Computed values

formula & symmetry & method & volume [Å3/atom] \\
\hline
Co5Rh6Si & No. 123 & r2SCAN & 12.8 \\